According to r2SCAN+rVV10//rev-vdW-DF2, the reaction Cu(dmap)2* → Cu(dmap)* + dmap* on Al-terminated θ-CuAl2(001) precovered with 5.5 CH3 per nm² (1.83 nm² cell, dmap: 1-dimethylamino-2-propoxide) (remark: the same calculation in rev-vdW-DF2 missed its lab check on clean surfaces' barriers; the surface itself rearranges; the layer rearranges into a higher form than its reference, and a lower one may exist) has a transition-state energy relative to the adsorbed reactant of 0.24 eV and an apparent activation energy relative to the gas-phase reactant of -3.56 eV.